[DFT-r2SCAN] AlN (space group P63mc) doped with 3.0×10²¹ cm⁻³ Te (6.25% of the N sublattice), periodic array of neutral dopants, at the undoped r2SCAN lattice, no spin-orbit coupling (remark: not checked against measurements; the structure may be peculiar to so small a cell): calculated mean energy of the 2nd-lowest spin-minority impurity band within the band gap above the VB edge = 0.84 eV, calculated E_bottom of the second-lowest minority-spin in-gap impurity band measured from the VBM = 0.14 eV, calculated top of the second-lowest minority-spin impurity band in the gap above the valence band edge = 1.37 eV, occupation of the second-lowest minority-spin in-gap impurity band = 100 %, localisation on Te of the second-lowest minority-spin in-gap impurity band = 47 %, 2nd-lowest minority-spin in-gap IB weight on Te's neighbors = 11 %
[RPBE on r2SCAN+rVV10 geometries] short-circuited VN(111)/Al₀.₈₆B₀.₁₄N(0001)/VN(111) capacitor with a wurtzite film and N-terminated electrodes, 8 cation planes thick, ordered alloy with zigzag chains of the rarer cation, rock-salt VN strained to fit the film, single domain (remark: the same calculation in r2SCAN+rVV10 missed its lab check; an electrode reconstructed; an interface reacted; sensitive to spin; includes any change in the interface's bonding): change in electron barrier height on polarisation reversal (pointing away from the electrode minus towards it) = 0.19 eV